Compound; Space group; Case; Method; Remark; Result
GeSiC2; No. 115; neutral Ge-on-Si antisite defect, 32-site supercell; HSE06; -; "theoretical widest DOS gap near the Fermi level EF 2.353 eV; theoretical energy gap between occupied and unoccupied states 2.353 eV"
SiGe; No. 25; C-on-Ge substitution (site 3 of 4), 1 of 12 replaced; PET-OMAD-S (machine-learned potential); -; substitution energy 1.43 eV
Ta2NbC3 (tantalum niobium carbide); No. 71; (010) surface plane, d_slab = 4.5 Å; PBE; -; D(E) averaged from about 0.2 eV below to about 0.2 eV above EF 0.391 states/eV per atom
PdCo2 intermetallic; No. 164; -; MEAM (force field); -; volume 12.5 Å3/atom
Cu2NF; No. 115; -; LDA; -; D(E) averaged from about 0.4 eV below to about 0.4 eV above EF 0.366 states/eV per atom
Pb6SeSTe4; No. 65; -; PBEsol; doubtful: the cell and its end members may not have kept one structure; mixing enthalpy with respect to I4/mmm Pb3SeTe2 and I4/mmm Pb3STe2 0.704 meV per atom
Ga3InGeO8; No. 1; neutral native O interstitial, pure-element reservoirs, 26-atom supercell; SevenNet-l3i5 (machine-learned potential); -; defect formation energy 1.40 eV
CdZnO2; P3m1; -; HSE03; -; "theoretical widest DOS gap near the Fermi level EF 0.915 eV; theoretical energy gap between occupied and unoccupied states 0.915 eV"